| compound | space group | system | theory | remark | result |
|---|---|---|---|---|---|
| gaseous ZnClI | - | name: chloroiodozinc | G0W0@ωB97X-D3(BJ)//ωB97X-D3(BJ) | not checked against measurements | binding energy of occupied level 2 counted down from the HOMO, degenerate levels counted once 11.9 eV; binding energy of occupied level 3 counted down from the HOMO, degenerate levels counted once 11.9 eV; binding energy of occupied level 4 counted down from the HOMO, degenerate levels counted once 13.5 eV; binding energy of occupied level 5 counted down from the HOMO, degenerate levels counted once 18.5 eV; binding energy of occupied level 6 counted down from the HOMO, degenerate levels counted once 18.7 eV; binding energy of occupied level 7 counted down from the HOMO, degenerate levels counted once 21.4 eV |
| Cu | Fm-3m | cleavage through a sheet of Al on Cu sites in the (100) plane, 3.92 Al per nm² or 1 per 4 primitive cells of the plane, neutral cell, cut between atomic planes 1.79 Å apart | RPBE on rescaled r2SCAN geometries | not checked against measurements | change in unrelaxed cleavage energy per Al atom with respect to the pristine crystal 0.06 eV; critical stress σ_c for rigid cleavage, estimated at the r²SCAN peak-stress opening 18.3 GPa; relative change in cohesive strength vs. the pure crystal (estimated at the r2SCAN peak-stress separation) 0.2 % |
| the gas-phase abstraction Ru(CH3)Cp(CO)2 + NH2 → Ru(CH2)Cp(CO)2 + NH3 | - | - | PW6B95-D3(BJ)//ωB97X-D3(BJ) | the same calculation in ωB97M-V missed its lab check on transition metals' reaction enthalpies | reaction enthalpy ΔH_r (298 K) -31.0 kJ/mol |
| rocksalt magnesia | - | Pd_Mg center, charge +1, spin 1/2, about D4h symmetry, nucleus: Mg with 6 O at 2.07 to 2.15 Å, 3.01 Å from the atom with the most spin, mean of 8 alike | r2SCAN on HSE06 geometries | the isotropic part lacks core polarization | ²⁵Mg isotropic hyperfine coupling constant 0.58 MHz; anisotropic ²⁵Mg hyperfine coupling constant b (A∥ = a + 2b) -0.12 MHz |
| zirconium oxide (ZrO₂) | Pca2₁, orthorhombic | Na_Zr center | r²SCAN | - | Δr(Na) from the lattice site, q = +1 0.25 Å |
| amorphous In-Ga mixed oxide with a molar In-to-Ga ratio of 1:5 | - | O atom (bonded to 4 Ga; 3.03 Å from the defect) at an O vacancy (charge 0; the missing O was bonded to 3 Ga; nearest metals Ga at 1.4 Å, Ga at 1.7 Å, Ga at 2.8 Å, Ga at 3.1 Å and Ga at 3.3 Å) | r²SCAN | not checked against measurements; a learned potential made the glass; includes a lasting rearrangement of the glass; with the core hole its sign may differ | initial-state O 1s core-level shift (CLS) from the mean O binding energy in the defect-free film 0.77 eV; initial-state O 1s core-level binding energy shift relative to the same atom in the defect-free structure -0.11 eV |
| reaction chd* → cyclo[CH2CHCHCHCHCH]* + H* on Mo(110) precovered with 2.3 (EtCp) per nm² | - | 1.75 nm² cell, chd: 1,3-cyclohexadiene | harmonic transition-state theory on optB88-vdW//rev-vdW-DF2 | the same calculation in rev-vdW-DF2 missed its lab check on clean surfaces' barriers; any barrier to entering the layer is left out; may be too fast, as any rise to the separated fragments isn't counted | log10 of the probability of reaction per impinging gas molecule at 300 °C, provided the layer does not block it 0.0 |
| the reaction ZrBr4* + AlCl2* → AlBrCl2* + ZrBr3* on Al-terminated D023-ZrAl3(110) | - | - | r2SCAN+rVV10//rev-vdW-DF2 | this method puts whole depositions too far uphill | reaction energy with each species adsorbed separately 0.44 eV |
| decomposition of surface-bound CH₂CH(O)CCH to surface-bound CHCCH(CH)O and hydrogen adatom on Rh(100) | - | - | harmonic transition-state theory on r2SCAN+rVV10//rev-vdW-DF2 | the same calculation in rev-vdW-DF2 missed its lab check on barriers | log10 of the forward rate coefficient in s⁻¹ at 200 °C 9.4; log10 of the forward rate coefficient in s⁻¹ at 300 °C 10.1; log10 of the forward rate coefficient in s⁻¹ at 400 °C 10.6; log10 of the reverse rate coefficient in s⁻¹ per surface site at 300 °C, for unit coverages of the reacting species 8.1 |
| HfZrO4 | Pc | C on O's site next to Si on Hf's site, polar orthorhombic phase, Hf and Zr in alternate (001) planes, charge -2, at a 4-fold site of O, C1 symmetry, local vibrational mode: the highest of 3 | HSE06 at r2SCAN's lattice | its lab check passed, but had no case like this; the structure may be metastable in r2SCAN | ω_harm 908 cm-1 |
| cristobalite-like GeSe2 | I-42d | interstitial Ta, in the growth that favours it most, with chemical potentials relative to the elements of -1.97 eV for Ta | r2SCAN+rVV10 with HSE06 band edges | a lower state may be missing; the defect may not keep this charge in a larger cell; an unsure finite-size correction; not checked against measurements | charge-state +4 formation energy (E_F at the VB maximum) 1.25 eV; charge-state -5 formation energy (E_F at the VB maximum) 13.73 eV |
| (0001) face of AlN with three quarters of its outermost aluminum atoms bound to OH and the remainder to H₂O | - | surface O atom (bonded to Al, and to Si of the adsorbate; 0.1 Å above the adsorbate-free surface's top heavy atom) beside intact adsorbed SiCl4, coverage 1.00 per nm² | r2SCAN on r2SCAN+rVV10 geometries | the slab has an unscreened polarization field; the surface is metastable, as it has a lower form; partly dissociated, with a bond stretched by over 18%; a bond of the surface opens | ground-state QTAIM charge of O -1.62 e; q_Bader(O) with the core hole (hole charge included) -0.92 e |
| NbI₅(ads) → NbI₄(ads) + I(ads) on NbSi₂(101̄2) (Si termination, Cl precoverage 7.8 nm⁻²) | - | 1.53 nm² cell | rev-vdW-DF2 | this method missed its lab check on clean surfaces' barriers; the layer has a lower arrangement that the search missed; the surface itself rearranges; counts from the reactant's rearranged layer; the top may be too high, as its layer is in a higher form than the reactant's; any barrier to entering the layer is left out; no saddle, as the path falls straight to the products | highest energy on the proposed pathway, relative to the vapour-phase reactant -0.48 eV |
| gaseous Zr(OMe)4(NHMe2) | - | name: (dimethylamine)tetramethoxozirconium | ωB97M-V//ωB97X-D3(BJ) | not checked against measurements; DFT may falsely share the charge between the ion's pieces | adiabatic IP (cation fragments into a weakly bound complex) 7.77 eV |
| surface reaction cyclo[CH(SiCl₂)CHCHCHCH](ads) → Cp(ads) + SiCl₂(ads) on Si-terminated HfSi(210) (b < c < a setting) | - | - | harmonic transition-state theory on r2SCAN+rVV10//rev-vdW-DF2 | the same calculation in rev-vdW-DF2 missed its lab check on barriers | log10 of the forward rate coefficient in s⁻¹ at 200 °C 7.1; log10 of the forward rate coefficient in s⁻¹ at 300 °C 8.1; log10 of the forward rate coefficient in s⁻¹ at 400 °C 8.9; log10 of the reverse rate coefficient in s⁻¹ per surface site at 300 °C, for unit coverages of the reacting species 5.4 |
| fluorinated α-Al2O3(1-102), with 8.2 terminal F and 8.2 bridging F per nm² | - | band of the Al-F stretch of F bonded to Al (the higher in wavenumber of 2 such; one mode per cell), 1.2 nm² cell | rev-vdW-DF2 | not checked against measurements | per-cell infrared absorption intensity for light polarized normal to the surface 550 km/mol |